First-principles data

compound  symmetry  case  functional  remark  result
Zn3Al  P4/mmm, No. 123  (110)-oriented surface, 7.8 Å film  r²SCAN+D3(BJ)  -  surface energy σ 1.33 J/m2
Mn4AlGe  Pmc2_1, No. 26  neutral manganese antisite on the aluminum site, 24-atom cell, from the pure elements  hybrid DFT (HSE06)  doubtful: it includes the strain energy of another functional's geometry  defect formation energy 1.34 eV
LiBaBiCl6  P312, No. 149  -  DFT (r2SCAN)  -  cell volume per atom 30.1 Å^3/atom
Ir3Co2  R-3m, No. 166  (10-11)-oriented surface, 6.9 Å film  DFT (r2SCAN)  -  surface energy σ 2.72 J/m2
SrNi2Si  Pmmn, No. 59  -  r²SCAN+rVV10  -  formation energy -0.50 eV per atom
Hf5S8  R-3m, No. 166  bromine-on-sulfur substitution (3-fold site), 1 in 16  DFT-PBEsol  -  substitutional energy 0.57 eV
Ba8Pd3P  R-3m, No. 166  neutral vacancy on the palladium sublattice, 24-atom cell  r²SCAN+SOC  -  electronic DOS in a window of about ±0.4 eV centered on the Fermi energy 0.836 states/eV per atom
Y2C3N6  C2/m  Al substituting for C (site 1 of 2), 1 in 9  DFT-PBEsol  -  net magnetic moment of the simulation cell (spin only) 1 Bohr magnetons; maximum site-projected spin moment 0.385 Bohr magnetons
PdNiSn  P2_1/m, No. 11  -  PET-OMat-S (machine-learned potential)  -  lowest Γ-point phonon frequency excluding acoustic modes (imaginary reported as negative) 71.02 cm⁻¹
scheelite-type YVO4  -  nickel-on-vanadium substitution, 25% Ni  GAM  doubtful: the cells may be in different spin or electronic states, so their differences needn't come from the stated change  net magnetic moment of the simulation cell (spin only) 4.999 Bohr magnetons; maximum site-projected spin moment 1.948 Bohr magnetons
B2 VRu  Pm-3m  Hf substituting for V, 1 in 16  PET-OMat-S (machine-learned potential)  -  substitutional energy -0.58 eV
TiAu2  I4/mmm  W substituting for Au, 1 in 18  DFT-PBEsol  -  electronic DOS in a window of about ±0.4 eV centered on the Fermi energy 0.610 states/eV per atom; net magnetic moment of the simulation cell (spin only) 0.000 Bohr magnetons; maximum site-projected spin moment 0.000 Bohr magnetons
Ti6VRh5  Cmmm, No. 65  -  DFT-PBEsol  -  Debye characteristic temperature from elastic data 378.7 K
ScVB4  -  (11-20) surface slab, about 8 Å thick, with Lu for the outermost Sc  MS1  -  electronic DOS in a window of about ±0.2 eV centered on the Fermi energy 0.308 states/eV per atom
InGaSe2  P-6m2, No. 187  -  DD-r²SCANH  -  calculated largest Eg near the Fermi energy 1.579 eV; calculated gap between the highest occupied and lowest unoccupied levels 1.579 eV
Na4MgSi2Se6  C2, No. 5  neutral selenium antisite on the sodium site (site 1 of 4), 26-atom cell  DD-r²SCANH  -  calculated gap between the highest occupied and lowest unoccupied levels 1.516 eV; net magnetic moment of the simulation cell (spin only) 1 Bohr magnetons; maximum site-projected spin moment 0.425 Bohr magnetons
NbNiSn  F-43m  (110) surface, 10.5 Å film  mBEEF  -  calculated band-gap energy 0.00 eV
HgZn3Te4  Pmm2, No. 25  arsenic-on-tellurium substitution (next to 2 Hg and 2 Zn), 1 in 16  hybrid DFT (HSE06)  -  calculated largest Eg near the Fermi energy 1.353 eV; calculated gap between the highest occupied and lowest unoccupied levels 0.000 eV
Nb2Co7  -  (001) surface slab, about 12 Å thick, with Ni for the outermost Co  HSE12s  -  net spin moment 1.20 μB per atom
Ca2Pd6Si  R-3m, No. 166  germanium-on-silicon substitution, 1 in 4  DFT (r2SCAN)  -  substitutional energy 0.69 eV
BaSr2Ca4  P3m1  (11-20) surface, 6.0 Å film  hybrid DFT (HSE06)  -  calculated band-gap energy 0.00 eV
NbFe4B2  Cmmm, No. 65  (100)-oriented surface, 8.4 Å film  DFT-PBEsol  -  vacuum work function 4.66 eV
Sr2MgAg  Fm-3m, No. 225  -  HSEsol  -  electronic DOS in a window of about ±0.4 eV centered on the Fermi energy 0.724 states/eV per atom
In6P5As  Pmm2, No. 25  neutral vacancy on the phosphorus sublattice (site 1 of 3), 24-atom cell, from the pure elements  LAK  doubtful: it includes the strain energy of another functional's geometry  defect formation energy 2.77 eV
Zr2Nb2C3  R-3m  (11-20) surface, 8.0 Å film  DFT (r2SCAN)  -  mean nearest-neighbor separation 2.142 angstrom; film thickness (nucleus to nucleus) 6.696 angstrom; minimum atomic pair distance r_min 2.056 angstrom
CrSi4P4  P1, No. 1  neutral vacancy on the phosphorus sublattice (site 3 of 4), 36-atom cell  PBEsol+DMFT  -  maximum PM-phase persistent d-shell moment 2.997 Bohr magnetons; max. d-shell μ_inst 3.288 Bohr magnetons
Au2CuAgIn4Te8  Amm2, No. 38  -  PET-OMAD-S+D3(BJ) (machine-learned potential)  -  max. Γ phonon freq. (computed cell) 191.1 cm⁻¹; formation energy referenced to the I-42m phases of AuCuIn2Te4 and AuAgIn2Te4 1.418 meV per atom
B4PAs2Sb  R3m, No. 160  (11-20)-oriented surface, 8.5 Å film  HISS+SOC  doubtful  calculated minimum direct energy gap 1.652 eV
ScAg2Zn  Cmcm, No. 63  (001)-oriented surface, 4.6 Å film  DFT (r2SCAN)  -  surface energy σ 1.12 J/m2
SrSiAs2  I-42d  (110) surface, 12.6 Å film  hybrid DFT (HSE06)  -  conduction band minimum below the vacuum level 2.82 eV
MgGa2Te4  R-3m, No. 166  neutral tellurium antisite on the magnesium site, 28-atom cell, from the pure elements  SCAN+rVV10  doubtful: it includes the strain energy of another functional's geometry  defect formation energy 3.11 eV
half-Heusler TaIrGe  -  cobalt-on-iridium substitution, 1 in 8  optB88-vdW  doubtful: it includes the strain energy of another functional's geometry  substitutional energy 0.50 eV